Simulation summary

compound; case; method; effective coordination number (ECN) of Gd; average bond length of Gd [Å]; effective coordination number (ECN) of Hf; average bond length of Hf [Å]; effective coordination number (ECN) of O; average bond length of O [Å]
HfO2 in the orthorhombic Pbcn structure with 6.25% Gd on the cation sublattice and 1.56% charge-compensating vacancies on the O sublattice; +3% biaxial strain relative to the polar phase's (111) plane, lowest-energy orientation for this phase, one Hf30Gd2O63 SQS cell; r2SCAN+rVV10; 5.9; 2.297; 5.8; 2.093; 2.9; 2.100